First-principles data

Crystal; Method; Remark; Formation energy when neutral (Sn-rich, with O from O2 gas and H from H2 gas) [eV]; Formation energy when neutral (S-rich, with O from O2 gas and H from H2 gas) [eV]
OH on S's site in free-standing monolayer SnS (puckered); HSE06; "a lower bound, as the guest's own compounds aren't counted; not checked against measurements"; -1.36; -0.54